r²SCAN+D4 gives the (100) face of orthorhombic MgZn4S5 (Imm2, orthorhombic) (5.7 Å thin film) (remark: doubtful: it includes the strain energy of another functional's geometry) a surface energy γ of 0.71 J m-2.
LDA gives the (010) face of orthorhombic MgZnO2 (Pmc21, orthorhombic) (5.7 Å thin film) (remark: doubtful: it includes the strain energy of another functional's geometry) a surface energy γ of 1.09 J m-2.
PBEsol gives the (10-10) face of anti-CdI2-type dititanium monoxide (15.3 Å thin film) a surface energy γ of 2.89 J m-2.
PBE gives the (100) face of monoclinic HfZrSi2 (P21/m, monoclinic) (15.9 Å thin film) a surface energy γ of 1.81 J m-2.
PET-OMat-S (machine-learned potential) predicts that the (11-20) face of trigonal BaCa2Sb2 (P-3m1, trigonal) (5.1 Å thin film) has a surface energy γ of 0.49 J m-2.
MEAM (force field) gives the (111) face of face-centered cubic palladium (4.6 Å thin film) a surface energy γ of 1.43 J m-2. Measurements on Pd (fcc, Fm-3m) find a mean surface energy of 2.1 J/m².
PBE gives the (11-20) face of trigonal In2PSb (P3m1, trigonal) (4.4 Å thin film) a surface energy γ of 0.28 J m-2.
PET-MAD-S 1.6+D3(BJ) (machine-learned potential) gives the (100) face of t-hafnium(IV) oxide (9.0 Å thin film) a surface energy γ of 1.98 J m-2.